- Ca2Mg(CO3)3 (No. 159), (10-10)-oriented surface: r²SCAN ionisation energy 5.87 eV
- Lu2Mn2O7 (No. 227), (211)-oriented surface: r²SCAN+U ionisation energy 5.60 eV
- Ag2Ti2VO6(PO4) (No. 4), (100)-oriented surface: r²SCAN+rVV10 ionisation energy 6.61 eV
- Na6LiSc14As7S14 (No. 148), (11-26)-oriented surface: r²SCAN+rVV10 ionisation energy 4.44 eV